As2In3P in P3m1, neutral In vacancy (next to 1 As and 3 P), 24-atom supercell, referenced to the pure elements | PBE (remark: doubtful) | E_f: 3.71 eV
InGa2N3 in I-4m2, neutral In vacancy, 30-atom cell, from the pure elements | PBEsol | E_f: 5.80 eV
ordered Pt5Ga0.5Al0.5P in Pmmm, neutral P vacancy, 28-atom supercell, referenced to the pure elements | SevenNet-0 (machine-learned potential) | E_f: 2.16 eV
bismuth indium oxide (BiInO3) in R32, neutral In vacancy, 30-atom supercell, referenced to the pure elements | r²SCAN (remark: doubtful: it includes the strain energy of another functional's geometry) | E_f: 5.21 eV
gahnite (Al2O4Zn), neutral antisite Al on the Zn sublattice, 28-atom supercell, referenced to the pure elements | SCAN (remark: doubtful: it includes the strain energy of another functional's geometry) | E_f: -0.04 eV
BiTe in P-3m1, neutral Bi vacancy (site 1 of 3), 36-atom cell, Bi-rich | MACE-MPA-0+D3(BJ) (machine-learned potential) | E_f: 1.24 eV
ordered Cd0.5Hg0.5Cl0.75I1.25 in Pmm2, neutral I interstitial, 24-atom supercell, referenced to the pure elements | LDA (remark: doubtful: it includes the strain energy of another functional's geometry) | E_f: 0.09 eV
ordered AlP0.5Sb0.5 in P-4m2, neutral antisite Al on the P sublattice, 32-atom supercell, referenced to the pure elements | rSCAN (remark: doubtful: it includes the strain energy of another functional's geometry) | E_f: 3.19 eV
TaTi3Si4 in Pmmm, neutral Ti vacancy (site 1 of 3), 32-atom cell, from the pure elements | PET-OMAD-S (machine-learned potential) | E_f: 2.08 eV
MgLuIn3Ga3 in P-4m2, neutral Mg-on-Ga antisite (next to 2 Ga, 6 In, 2 Lu and 2 Mg), 32-atom cell, from the pure elements | PBE+D4 (remark: doubtful: it includes the strain energy of another functional's geometry) | E_f: 0.04 eV
stishovite (SiO2) in P42/mnm, neutral Si vacancy, 48-atom cell, Si-rich | PBE | E_f: 13.68 eV
CHfNTi in R3m, neutral Hf vacancy, 28-atom supercell, referenced to the pure elements | PBE | E_f: 5.20 eV